DFT results

PBE gives Si substituting for Al (site 2 of 5) in NbWAl10 (P312) (1 in 30) (remark: doubtful: the average over energy may be far from the value at the Fermi level itself, and can even change the other way) a density of electronic states g(E) within roughly 0.4 eV on either side of the Fermi level of 0.249 states/eV per atom.

Experiment gives CoSi (P213) a formation enthalpy of -100 kJ/mol (298 K). MACE-MPA-0 (machine-learned potential) predicts that CoSi (cobalt monosilicide) (No. 62) has an E_f of -0.52 eV per atom.

revPBE gives the tetragonal silver indium disulfide (110) surface (8.4-Å-thick slab) a CBM depth below vacuum of 4.51 eV.

PBE gives Pb substituting for Sr in Sr2ZrSnO6 (I4/m) (1 in 6) (remark: doubtful: it includes the strain energy of another functional's geometry) a substitutional energy of 4.39 eV.

HSE06@PBE gives the (100) surface plane of Na2TeO3 (sodium tellurate(IV)) (No. 28) (21.2-Å-thick slab) a computed bandgap of 3.70 eV.

PBE predicts that a neutral O interstitial in W2S3Se (P3m1) (24-atom cell, from the pure elements) (remark: doubtful: it includes the strain energy of another functional's geometry) has a defect formation energy of 1.06 eV.

PET-OMat-S (machine-learned potential) gives Mg6Te5Se (No. 157) a Hill shear modulus of 12.89 GPa, a polycrystalline Young's modulus (Hill) of 34.63 GPa, an elastic stiffness coefficient c11 of 55.53 GPa, an elastic stiffness coefficient c12 of 30.68 GPa, an elastic stiffness coefficient c13 of 24.60 GPa and an elastic stiffness coefficient c33 of 59.50 GPa.

PBE+D3(BJ) predicts that a sheet of 2H-SnS2 (P-3m1) (2 layers) has an orientationally averaged effective hole mass (harmonic average) of 0.452 m₀.

PBE+D3(BJ) gives a neutral Se vacancy defect (VSe) (site 1 of 3) in ordered PtS0.5Se1.5 (No. 156) (24-atom supercell, referenced to the pure elements) a defect formation energy of 2.09 eV.

SCAN gives the (11-20) surface of Sn2GeSeTe2 (P3m1) (8.5 Å film) an ionization potential (IP) of 4.68 eV.

PBE predicts that the (001) surface of pyrite-type NiS2 (Pa-3) (11.0 Å film) has a work function φ of 4.75 eV.

RPBE gives the PdNiGe (100) surface (No. 129) (7.3-Å-thick slab) (remark: doubtful: it includes the strain energy of another functional's geometry) a surface energy per unit area of 1.38 J/m2.